We ran rVV10 on Y4CNS2 (space group P2/m) and found that its DOS within ~0.2 eV of EF is 0.226 states/eV per atom. We ran r²SCAN on Sc3As2S (space group P-3m1) (+3.6% biaxial strain in the (0001) plane) and found that its εzz (z normal to the (0001) plane) is -2.534 %. When NaGaGeS4 (space group I-4, #82) is calculated with SCAN, the formation energy from the elements is -0.81 eV/atom. When silica (SiO2) (space group I-4, #82) is calculated with r²SCAN, the static dielectric constant is 3.6. Experiment gives SiO2 (phase not stated) a static permittivity of 3.9. We ran PBEsol+SOC on HfPdAgSn (space group F-43m, #216) and found that its theoretical bandgap is 0.00 eV. We ran SevenNet-l3i5 (machine-learned potential) on Mg2YSbO6 (space group R-3, #148) and found that its wavenumber of the lowest-lying optical phonon at the Brillouin zone centre (negative if imaginary) is 151.5 1/cm. We ran GGA-PBEsol on Y2Co2RhGe (space group C2/m, #12) (remark: without LO-TO splitting) and found that its highest Γ-point phonon frequency is 292 1/cm. We ran r²SCAN+SOC on Ba4Sr6PdPt (space group C2/m, #12) (remark: doubtful: it includes the strain energy of another functional's geometry) and found that its formation energy from the elements is -0.28 eV/atom. When Pd4AuIn (space group C2/m, #12) (pressurized to 6 GPa) is calculated with PET-MAD-S 1.6 (machine-learned potential), the cell volume per atom is 15.5 A^3/atom. When Ag2InF5 (space group Immm, #71) is calculated with LDA, the theoretical bandgap is 0.62 eV. We ran AK13 on In3Ga4P4As3 (space group R3m, #160) and found that its hole eff. mass (directional harmonic avg.) is 0.309 m_e. We ran GGA-PBEsol on HgCdSe2 (space group Pmc21, #26) and found that its formation energy from the elements is -0.38 eV/atom.